Simulation summary

free-standing 2H-WS$_{2}$ monolayer containing Nb_W beside V_S | rev-vdW-DF2 (remark: not checked against measurements) | formation energy when neutral (from bcc Nb, bcc W and α-S) 2.41 eV